- α-quartz silicon dioxide [P3<sub>2</sub>21], N<sub>O</sub>-N<sub>O</sub> complex: HSE06 (remark: the host may rearrange around N_O–N_O(+2)) net spin moment (charge +2) 0 μB
- zincite (zinc(II) oxide), N<sub>O</sub>-Cu<sub>Zn</sub> complex: HSE06 net spin moment (charge +3) 1 μB, net spin moment (charge +2) 2 μB, net spin moment (charge 0) 2 μB, net spin moment (charge -1) 1 μB
- 2H-tungsten disulphide [P6<sub>3</sub>/mmc], H<sub>i</sub>-Vac<sub>S</sub> complex: HSE06 net spin moment (charge +1) 0 μB, net spin moment (charge 0) 1 μB
- monoclinic ZrO2 [P21/c], Al on Zr's site next to Si on Zr's site: HSE06 (remark: the host may rearrange around Al_Zr–Si_Zr(+1)) net spin moment (charge +1) 2 μB
- BN [F-43m], O on N's site next to Si on B's site: HSE06 net spin moment (charge +2) 0 μB, net spin moment (charge 0) 0 μB
- bixbyite indium(III) oxide [Ia-3], point defect Mg<sub>In</sub>: HSE06 (remark: the host may rearrange around Mg_In(+1)) net spin moment (charge +1) 2 μB
- diamond-cubic germanium, N<sub>Ge</sub>-N<sub>Ge</sub> complex: HSE06 net spin moment (charge 0) 0 μB
- monoclinic HfO2 [P21/c], Mg on Hf's site next to interstitial F: HSE06 (remark: Mg_Hf–F_i(-1) can rearrange into a lower defect; Mg_Hf–F_i can rearrange into a lower defect) net spin moment (charge -1) 0 μB